DFT results

Task: estimate the r2SCAN result for GdAlO3 perovskite (Pnma).
Answer: total magnetic moment per atom 1.40 Bohr magnetons per atom